Computed values

In experiments on Fe2MnO4 (Fd-3m), the refractive index is 2.3 (jacobsite, at 589 nm).
Task: estimate the r²SCAN+U shifted to the HSE06 gap result for spinel Fe2MnO4.
Answer: refractive index at long wavelengths 2.31, electronic permittivity 5.35, refractive index at 589 nm 2.58, onset of direct absorption at 1 per μm 2.20 eV, calculated onset above band gap 0.57 eV and onset of direct absorption at 10 per μm 2.72 eV

Q: What does r2SCAN give for RhHfSi [Pnma]?
A: The nearest neighbours (Rh–Si) is 2.43 Å and the nearest neighbours (Hf–Si) is 2.77 Å.